Formula & Case & Theory & Remark & Ti 2p3/2 binding energy shift relative to the substrate peak [eV] \\
\hline
hydroxylated anatase TiO2(001), with 4.7 terminal OH per nm² & surface Ti atom (bonded to 5 O, and to N of the adsorbate; 1.4 Å below the adsorbate-free surface's top heavy atom) beside intact adsorbed HfCp(NMe2)3, coverage 0.78 per nm² & PBEsol ΔSCF on r2SCAN+rVV10 geometries & its lab check passed, but had no case like this; the real surface's full reconstruction is left out; at best metastable, as a reacted form is lower; less sure, as electrons probably drifted into a level that the hole pulls down; less sure for a transition metal in a compound & -0.22 \\